{"formula": "YCu2Al3", "sg": "P6/mmm", "case": "under +3% shear between [0001] and [11-20]", "xc": "MACE-MPA-0 (machine-learned potential)", "remark": "without LO-TO splitting", "highest optical phonon frequency at Γ [1/cm]": 416}